InRh2Zn (Fm-3m) by r²SCAN => density ρ 10.76 g/cc, mean distance to the closest neighbouring atom 2.685 Å, length of lattice vector a 6.200 Å, mean distance d_avg of the 8 nearest atoms from the Zn site 2.685 Å
ordered ZnSe0.75Te0.25 (R3m) by r²SCAN => density ρ 5.379 g/cc, mean distance to the closest neighbouring atom 2.472 Å, length of lattice vector a 4.089 Å, unit-cell parameter c 40.03 Å, mean distance d_avg of the 4 nearest atoms from the Zn site 2.505 Å
ZnSr2Ba2 (P4/mmm) by r²SCAN => density ρ 3.192 g/cc, mean distance to the closest neighbouring atom 3.488 Å, length of lattice vector a 6.436 Å, unit-cell parameter c 6.471 Å, mean distance d_avg of the 6 nearest atoms from the Zn site 3.224 Å
BeZnSe2 (I-42d) by r²SCAN => density ρ 4.870 g/cc, mean distance to the closest neighbouring atom 2.298 Å, length of lattice vector a 5.436 Å, unit-cell parameter c 10.72 Å, mean distance d_avg of the 2 nearest atoms from the Se site 2.249 Å
Si2Al3 (R-3m) by r²SCAN => density ρ 3.038 g/cc, mean distance to the closest neighbouring atom 2.743 Å, length of lattice vector a 2.777 Å, unit-cell parameter c 33.66 Å, mean distance d_avg of the 12 nearest atoms from the Si site 2.761 Å
Ni4AlSb (F-43m) by r²SCAN => density ρ 8.334 g/cc, mean distance to the closest neighbouring atom 2.511 Å, length of lattice vector a 6.736 Å, mean distance d_avg of the 16 nearest atoms from the Al site 2.823 Å
Sn2CdSrO6 (R3) by r²SCAN => density ρ 6.369 g/cc, mean distance to the closest neighbouring atom 2.119 Å, length of lattice vector a 5.557 Å, unit-cell parameter c 15.60 Å, mean interatomic distance between cadmium and its 6 nearest neighbouring atoms 2.373 Å, mean interatomic distance between strontium and its 6 nearest neighbouring atoms 2.518 Å
MgZn2Se3 (P-3m1) by r²SCAN => density ρ 5.599 g/cc, mean distance to the closest neighbouring atom 2.673 Å, length of lattice vector a 3.800 Å, unit-cell parameter c 9.297 Å, mean distance d_avg of the 6 nearest atoms from the Se site 2.686 Å
IrNaCs2F6 (Fm-3m) by HSE => density ρ 5.734 g/cc, mean distance to the closest neighbouring atom 2.285 Å, length of lattice vector a 8.834 Å, mean distance d_avg of the 12 nearest atoms from the Cs site 3.128 Å
AlInCu2TeSe3 (P1) by r²SCAN => density ρ 5.382 g/cc, mean distance to the closest neighbouring atom 2.462 Å, length of lattice vector a 5.804 Å, b-axis length 5.815 Å, unit-cell parameter c 7.075 Å, mean distance d_avg of the 4 nearest atoms from the Te site 2.628 Å
Ti2PbBaO6 (Pmm2) by r²SCAN => density ρ 6.862 g/cc, mean distance to the closest neighbouring atom 2.030 Å, length of lattice vector a 3.929 Å, b-axis length 7.846 Å, unit-cell parameter c 4.210 Å, mean distance d_avg of the 8 nearest atoms from the Ba site 2.784 Å
SnPb4S5 (C2/m) by HSE => density ρ 7.026 g/cc, mean distance to the closest neighbouring atom 2.948 Å, length of lattice vector a 13.93 Å, b-axis length 4.199 Å, unit-cell parameter c 10.29 Å, β (conventional cell) 119.5 °